formula & space group & system & functional & remark & result \\
\hline
orthorhombic Ca$_{2}$PN$_{3}$ & Cmc2$_{1}$ & - & PBEsol+D3(BJ) & doubtful & electron effective mass 0.84 electron masses \\
TaTiCo2Pt2Al2 & P2/m & 2 + 2 superlattice & EAM (force field) & - & shear modulus (Hill average) 50.61 GPa; Young's modulus (Hill average) 138.1 GPa; Poisson's ratio (Hill average) 0.364; longitudinal speed of sound in a polycrystal 4.613 km/s; transverse speed of sound in a polycrystal 2.132 km/s; elastic Debye temperature 291.6 K \\